atomic Co adsorbed on Co/Si-terminated CoSi(100) precovered with 12.8 Si per nm², periodic surface cell of 1.17 square nanometres
functional: rev-vdW-DF2
remark: the surface itself rearranges
shortest bond from adsorbate Co to surface Si: 2.18 Å
shortest bond from adsorbate Co to surface Co: 2.63 Å

Co(acac)2 adsorbed on Si-terminated CoSi2(111) precovered with 4.0 CH3 per nm², 1.49 nm² cell, acac: acetylacetonate
functional: rev-vdW-DF2
remark: the surface itself rearranges
shortest bond from adsorbate Co to surface Si: 2.21 Å
shortest bond from adsorbate Co to surface Co: 2.63 Å
shortest bond from adsorbate C to surface Co: 2.05 Å
shortest bond from adsorbate O to surface Si: 1.75 Å
shortest bond from adsorbate C to surface Si: 2.02 Å
longest C-C bond length within the adsorbate: 1.53 Å